First-principles data

HfSiO4 (hafnium orthosilicate) (I41/amd), copper substitutional on hafnium | DFT (r2SCAN) (remark: the spin is unsure) | Cu site-projected magnetic moment inside the PAW augmentation sphere, defect charge -1 0.98 μB | Cu site-projected magnetic moment inside the PAW augmentation sphere, defect charge -2 0.77 μB